Compound	System	Theory	Remark	Isotropic hyperfine parameter a for ²⁷Al [MHz]	Axial part b of the aluminum-27 hyperfine interaction (A∥ = A<sub>iso</sub> + 2b) [MHz]
corundum (alumina)	complex of an Al vacancy and a H interstitial, charge -1, spin 1/2, about C1 symmetry, nucleus: Al with 6 O at 1.85 to 1.97 Å, 3.99 Å from the atom with the most spin	r²SCAN on HSE06 geometries	the isotropic part lacks core polarization	3.76	1.91